Computed values

Formula & Space group & Method & Formation energy per atom [eV per atom] \\
\hline
rhombohedral ZnTiWO6 & R3 & r2SCAN & -2.44 \\